VNbCrN$_3$ (P-62c, No. 190) by revPBE (remark: doubtful: it includes the strain energy of another functional's geometry) => energy relative to the P-6 order -4.494 meV/atom
AlCoZr$_6$Sb (P-62m, No. 189) by PBE (remark: doubtful: it includes the strain energy of another functional's geometry) => energy relative to the P-6 order -5.789 meV/atom
Pd$_6$Si$_2$Ge (P-62m, No. 189) by PW91 (remark: doubtful: it includes the strain energy of another functional's geometry) => energy relative to the P-6 order 33.47 meV/atom